| compound | space group | functional | signed spin polarisation of the current (majority +, minority −) [%] | square root of the Fermi-surface average of v_F² [10⁵ m/s] | minimum plasma frequency over all directions [eV] | resistivity scaling figure of merit ρ0 × λ [10⁻¹⁶ Ω m²] | minimum ρλ over the transport axes [10⁻¹⁶ Ω m²] | resistivity–mean free path product along the least favorable axis [10⁻¹⁶ Ω m²] |
|---|---|---|---|---|---|---|---|---|
| Ba1 Pd2 Sn1 | #59 | r2SCAN+rVV10 | 0.00 | 4.82 | 0.92 | 17.4 | 10.2 | 168.6 |